Simulation summary

Compound	Symmetry	Method	Result
Bi4Te3S3	R3m	phonons at Γ and the response to a field (r2SCAN+rVV10)	low-frequency dielectric constant used as input to AMSET 64.7; effective polar optical phonon energy 24 meV
ZnBeSi2N4	#7	r²SCAN	mass density 4.17 g cm⁻³; decomposition energy ΔEd (compound minus competing phases) 31 meV atom⁻¹; crystal binding energy relative to isolated atoms 5.37 eV per atom